Simulation summary

1. Ca2Pt7AlAs3 (space group #119): r2SCAN (remark: with spin-orbit coupling) energy above competing phases 32 meV/atom
2. ReFeSi (space group #6): r2SCAN energy of formation -0.1 eV/atom
3. Co8Ni23Sn (space group #123): r2SCAN theoretical band gap 0.0 eV
4. podlesnoite (BaCa2(CO3)2F2): HSE06 theoretical band gap 6.8 eV
5. Ta7S12 (space group C2/m): r2SCAN+rVV10 exfoliation energy 27.1 meV/Å², exfoliation energy without the dispersion term 5.65 meV/Å²
6. CuHgInTe3 (space group #20): HSE06+D3 energy of formation -0.3 eV/atom
7. TiV (space group #11): r2SCAN theoretical band gap 0.0 eV
8. La3YO6 (space group #206): HSE06 theoretical band gap 4.5 eV
9. YCu5Al7 (space group Imm2), (010) surface: r2SCAN surface energy 1.4 J/m2
10. ZnIn2GeN4 (space group #7): r2SCAN+rVV10 net moment 0.0 μB/atom
11. (110)-oriented SrPd2Al surface (space group #62): r2SCAN surface energy 0.9 J/m2
12. Pt6CuGa (space group Fm-3m): r2SCAN energy of formation -0.3 eV/atom
13. Zr5InBi3 (space group P63/mcm), (10-10) surface: the study of adsorption in BEEF-vdW (on RPBE's structures) spread of the adsorption energy of H over BEEF-vdW's ensemble 0.08 eV
14. (210)-oriented ZrIrAs surface (space group #62): r2SCAN surface energy 1.2 J/m2
15. Nd3Ni6Ga2 (space group Im-3m): r2SCAN volume 17 Å³/atom
16. (100)-oriented MgZnS2 surface (space group #115): r2SCAN+rVV10 surface energy 0.7 J/m2
17. Y2Se3 (space group Fddd): HSE06 net moment 0.0 μB/atom
18. CsSc(SeO3)2 (space group #62): G0W0 from r2SCAN theoretical excess of the least direct gap over the band gap by G0W0, before the exciton 0.03 eV
19. Hf2ZrN4 (space group #12): r2SCANh theoretical band gap 1.9 eV
20. Mn2SnCl6 (space group #162): r2SCAN+U+rVV10 shear modulus 14 GPa, Young's modulus 38 GPa
21. Zn2SnSiP4 (space group #82): the study of doping limits (r2SCAN+rVV10, against HSE06's band edges) n-type doping limit below the conduction-band bottom 0.36 eV, p-type doping limit above the valence-band top 0.05 eV, higher doping limit 0.36 eV
22. CoIn4 (space group #123): r2SCAN density 7.37 g/cm³, energy above competing phases 65 meV/atom, cohesive energy 2.81 eV/atom, states at Fermi level 0.44 per eV per atom
23. (001)-oriented CeCo2Si2 surface (space group #139): r2SCAN work function 2.3 eV
24. (110)-oriented WMoO6 surface (space group #38): r2SCAN surface energy 0.6 J/m2